Computed values

Calculations on decohesion at a (111) layer of bismuth atoms substituting for copper in copper (Cu) in #225 (Γ_Bi = 18.09 nm⁻² (1 per primitive 2D cell), cell charge q = 0, cleaved between atomic planes spaced by 2.06 Å) with PBEsol on rescaled r2SCAN geometries (remark: not checked against measurements; the guests by themselves already part the crystal) yield a W$_{sep}$(with Bi) − W$_{sep}$(pure) per Bi atom for rigid cleavage of -0.72 eV, an ideal cleavage strength (rigid separation, estimated at the opening where the r2SCAN stress peaks) of 7.97 GPa and a relative shift of the maximum traction from the pure-crystal value, estimated at the opening of maximum traction in r2SCAN of -66.3 %.